| formula | symmetry | case | method | remark | result |
|---|---|---|---|---|---|
| MoSi$_{2}$ | I4/mmm, no. 139 | Co hopping between interstitial positions | optB86b-vdW on r²SCAN geometries | not checked against measurements; may not be converged with the cell's size | solution energy at the highest saddle point, relative to bulk Co 5.22 eV |
| TiB$_{2}$ | P6/mmm, no. 191 | Cr hopping between interstitial positions | optB86b-vdW on r²SCAN geometries | not checked against measurements; may not be converged with the cell's size | solution energy at the highest saddle point, relative to bulk Cr 9.69 eV |